First-principles data

Formula & Symmetry & Case & Method & Remark & Result \\
\hline
Ag$_2$MgSiS$_4$ & I-42m, no. 121 & - & HSE06 with spin-orbit coupling where it matters, at 300 K & - & conduction-band DOS effective mass from HSE06 0.26 m_e \\
In$_5$SnSb$_3$Te & P1, no. 1 & - & HSE06 with spin-orbit coupling where it matters, at 300 K & - & conduction-band DOS effective mass from HSE06 0.01 m_e \\
SbSiTe3 & R-3 & - & HSE06 with spin-orbit coupling where it matters, at 300 K & - & conduction-band DOS effective mass from HSE06 0.17 m_e \\
Ga$_2$Ge$_2$O$_7$ & P2$_1$/c, no. 14 & - & HSE06 with spin-orbit coupling where it matters, at 300 K & - & conduction-band DOS effective mass from HSE06 0.32 m_e \\
kesterite-type CZTS & - & - & HSE06 with spin-orbit coupling where it matters, at 300 K & - & conduction-band DOS effective mass from HSE06 0.19 m_e \\
Be2Ge2Sb3P & C2 & carriers: both & HSE06 with spin-orbit coupling where it matters, at 300 K & - & conduction-band DOS effective mass from HSE06 0.34 m_e; HSE06 density-of-states hole mass m$_{dh}$ 0.25 m_e \\
silver chromium chloride Ag$_2$CrCl$_6$ & P-1, no. 2 & - & HSE06 with spin-orbit coupling where it matters, at 300 K & without spin-orbit coupling & conduction-band DOS effective mass from HSE06 5.63 m_e \\
Cu$_2$ZnSiSe$_2$S$_2$ & C2, no. 5 & - & HSE06 with spin-orbit coupling where it matters, at 300 K & - & conduction-band DOS effective mass from HSE06 0.21 m_e \\
silicon monoselenide (SiSe) & C2/m, no. 12 & - & HSE06 with spin-orbit coupling where it matters, at 300 K & - & conduction-band DOS effective mass from HSE06 0.45 m_e \\
red zinc diphosphide & - & - & HSE06 with spin-orbit coupling where it matters, at 300 K & - & conduction-band DOS effective mass from HSE06 1.73 m_e \\
Tl2CdGeTe4 & I-42m & - & HSE06 with spin-orbit coupling where it matters, at 300 K & - & conduction-band DOS effective mass from HSE06 0.65 m_e \\
wurtzite-derived orthorhombic zinc tin nitride & Pna2$_1$, no. 33 & - & HSE06 with spin-orbit coupling where it matters, at 300 K & - & conduction-band DOS effective mass from HSE06 0.12 m_e \\
chalcopyrite copper gallium telluride & - & - & HSE06 with spin-orbit coupling where it matters, at 300 K & - & conduction-band DOS effective mass from HSE06 0.13 m_e \\
Ag$_2$InBSe$_4$ & I-4, no. 82 & - & HSE06 with spin-orbit coupling where it matters, at 300 K & - & conduction-band DOS effective mass from HSE06 0.13 m_e \\
mercury gallium selenide HgGa$_2$Se$_3$ & P2$_1$/m, no. 11 & - & HSE06 with spin-orbit coupling where it matters, at 300 K & - & conduction-band DOS effective mass from HSE06 1.12 m_e \\
strontium zinc oxide SrZn$_2$O$_3$ & Immm, no. 71 & - & HSE06 with spin-orbit coupling where it matters, at 300 K & - & conduction-band DOS effective mass from HSE06 0.31 m_e \\